First-principles data

* initially bare TiN(100), then modified (N replaced by O: 5.6 per nm²), recoil ejection of O from the surface, 9.549 eV O recoil perpendicular to and away from the surface, site 0.16 Å below the outermost atom, 5 O–Ti surface bonds, cell area 0.71 nm², 0 K, one run: r2SCAN molecular dynamics perpendicular kinetic energy E⊥ of O at 49.33 fs 1.71 eV, perpendicular kinetic energy E⊥ of O at 59.49 fs 1.53 eV